Sn3Si6C in Imm2, +3% biaxial strain in the (001) plane by DFT (r2SCAN) → volume 22.5 Å³/atom
BaRh2GeAs in I4mm, tetragonal, (001) in-plane biaxial strain of +3%, no out-of-plane cell relaxation by hybrid DFT (HSE06) → density of states within about 0.2 eV of the Fermi level 0.398 states/eV per atom, energy relative to the unstrained cell 23.49 meV/atom, mean in-plane stress, positive in tension 5.560 GPa
KCdSb in P63/mmc, hexagonal by hybrid DFT (HSE06) → volume 35.2 Å³/atom
Ca2WS5 in C2, monoclinic by DFT (PBEsol) → hole mass (harmonic mean over directions) 1.258 m_e, shear modulus (Hill average) 8.41 GPa, Young's modulus (Hill average) 23.10 GPa, Poisson's ratio (Hill average) 0.373, longitudinal speed of sound in a polycrystal 3.470 km/s
LuCo2Ge2 in I4/mmm, tetragonal, [001] axis strained uniaxially by +3% by MS-B86bl → density of states within about 0.2 eV of the Fermi level 0.364 states/eV per atom
HfPdZn2 in F-43m, cubic by hybrid DFT (HSE06) → elastic constant C44 63.21 GPa, Poisson's ratio (Hill average) 0.389
Al4TiGeO10 in Amm2, orthorhombic, fixed Al4HfTiO10 cell by DFT (r2SCAN) → calculated band gap 3.67 eV
Mn2FeIn in F-43m, cubic, fixed Mn2FeAl cell by MS-B86bl → density of states within about 0.2 eV of the Fermi level 0.744 states/eV per atom, mean Fermi velocity 2.143 10⁵ m/s, spin polarisation near the Fermi level 24.99 %, largest spin moment on one atom 3.299 μB
Zr2AgAl2 in P4/mbm, tetragonal by DFT (PBEsol) → bulk modulus 115 GPa
RhIr3 in Cmmm by r²SCAN+SOC → density of states within about 0.2 eV of the Fermi level 1.010 states/eV per atom, mean Fermi velocity 5.809 10⁵ m/s
Mg2HgZnS4 in P3m1, trigonal, at 4 GPa by DFT (PBEsol) → volume 21.1 Å³/atom
MgSc2SnO6 in R3 by DFT (LDA) → electron effective mass 0.56 m_e
In2ZrCl6 in P-3m1 by DFT (PBEsol) → formation energy -1.43 eV/atom
Sb2O2Se in I4/mmm by DFT (PBEsol) → shear modulus (Hill average) 22.26 GPa, Young's modulus (Hill average) 61.94 GPa, elastic constant C11 178.1 GPa, elastic constant C12 94.55 GPa, elastic constant C13 49.78 GPa, elastic constant C33 134.5 GPa
LaYPt2 in Amm2, orthorhombic, (001) in-plane biaxial strain of +1.6%, no out-of-plane cell relaxation by DFT (PBEsol) → density of states within about 0.2 eV of the Fermi level 0.660 states/eV per atom, mean Fermi velocity 4.809 10⁵ m/s, energy relative to the unstrained cell 7.834 meV/atom, mean in-plane stress, positive in tension 3.281 GPa
Ga3AlN4 in R3m, +0.8% uniaxial strain along [11-20] by hybrid DFT (HSE06) (remark: without LO-TO splitting) → highest zone-center phonon 793 cm-1